Simulation summary

EAM (force field) gives MgPd8 (space group I4/mmm, tetragonal) (remark: without LO-TO splitting) a highest phonon wavenumber at q = 0 (without LO–TO splitting) of 342 cm^-1.
HSE06 gives ordered Mg0.2Cd0.4Zn0.4Se (space group R3m, rhombohedral) a calculated E_gap of 1.83 eV.
rVV10 gives ordered InSe1.25S0.75 (space group Cm, monoclinic) a shear modulus (VRH average) of 14.38 GPa, an E_Hill of 38.04 GPa, a maximum phonon frequency at Γ (simulation cell) of 342.9 cm^-1, a ΔE_mix vs. C2/m InSe2 and C2/m InS2 of 12.87 meV atom⁻¹ and a VRH Poisson's ratio of 0.323.
HSE06 predicts that F_O (4-fold site) in Ba2UCuO6 (space group I4/m, tetragonal) (1 out of 18) (remark: doubtful: it includes the strain energy of another functional's geometry) has an energy of substitution of -0.48 eV.
HSE06 gives the (010) surface of monoclinic ruthenium tetraphosphide (11.6 Å thin film) a VBM depth below vacuum of 5.59 eV.
HSE06 gives the (010) surface of Sr2SiO4 (space group Fddd) (12.7 Å film) a calculated direct band gap of 3.837 eV.
HSE06 gives Cs2Rb2HgBi2 (space group R-3m, rhombohedral) a lattice parameter a of 11.24 angstrom, a b-axis lattice constant of 6.491 angstrom, a unit-cell parameter c of 11.40 angstrom, a ρ of 4.462 g/cm^3, an average distance from each atom to its closest neighbor of 3.424 angstrom and a mean nearest-neighbour (NN) distance of mercury for a coordination number of 2 of 2.753 angstrom.
r2SCAN+D3(BJ)-ATM gives a neutral N interstitial in Zr6NO2 (space group Pnnm) (36-atom cell) a N(E) within ~0.4 eV of EF of 0.494 states/eV per atom.
rev-vdW-DF2 gives a 2D form of LiO2Cl (space group P42/ncm, tetragonal) (3-layer) a mh* (harmonic average over directions) of 3.084 m0.
HSE06 predicts that TaPd9Ga2 (space group I4/mmm, tetragonal) (remark: doubtful: it includes the strain energy of another functional's geometry) has an enthalpy of formation of -0.65 eV atom⁻¹.
HISS+SOC gives the (11-20) surface of ScAgTe2 (space group R3m, rhombohedral) (4.2 Å thin film) (remark: doubtful: it includes the strain energy of another functional's geometry) a surface energy per unit area of 0.30 J m-2.
HSE06 predicts that the (001) surface of TiPd2 (space group I4/mmm, tetragonal) (8.6 Å thin film) has a calculated E_gap of 0.00 eV.
HLE17 predicts that delafossite CuInO2 (space group R-3m) has a calculated max. energy gap near EF of 0.865 eV and a calculated energy separation between the highest filled and lowest empty states of 0.865 eV.
r2SCAN+D3(BJ)-ATM predicts that Te_Ag in AgNCO (space group P21/m, monoclinic) (1 out of 8) has a total spin moment ms of the cell of 1 μB and a max. atomic spin moment ms of 0.289 μB.
r2SCAN+SOC gives the (001) surface of HfAs (space group Cmcm) (10.9 Å film) (remark: doubtful: it includes the strain energy of another functional's geometry) a surface energy per unit area of 1.89 J m-2.
r2SCAN+SOC predicts that CdGaSbSe (space group R3m) has an effective mass of electrons of 0.04 m0.
r2SCAN+rVV10 predicts that Ca2Ag7Al3 (space group P2/m, monoclinic) has a N(E) within ~0.4 eV of EF of 0.382 states/eV per atom.
HSE06 gives A15 Nb3Pt (remark: doubtful: the average over energy may be far from the value at the Fermi level itself, and can even change the other way) a N(E) within ~0.4 eV of EF of 0.903 states/eV per atom.
LDA gives neutral v_As (site 2 of 2) in In5N2PAs2 (space group Cm, monoclinic) (30-atom host supercell, chemical potentials taken from the elemental phases) (remark: doubtful: it includes the strain energy of another functional's geometry) a defect formation enthalpy ΔHf of 1.24 eV.
r2SCAN+D3(BJ)-ATM+SOC gives a 2D form of ordered In0.5Ga0.5S0.5Te0.5 (space group R3m, rhombohedral) (2-layer) (remark: doubtful) a VBM depth below vacuum of 6.03 eV.
PBEsol predicts that the (11-20) surface of HgSbAs (space group R3m) (5.8 Å film) has a workfunction of 4.49 eV.
sX-LDA gives Cd2ZnS2Te (space group Imm2, orthorhombic) a calculated E_gap of 0.99 eV.
PBEsol predicts that W substituting for Ni in B2 NiAl (space group Pm-3m) (1 in 16) has a N(E) within ~0.4 eV of EF of 0.485 states/eV per atom.
HISS gives a 2D form of Hf2Zr2SnS10 (space group C2/m, monoclinic) (2-layer) an electron affinity χ of 5.44 eV.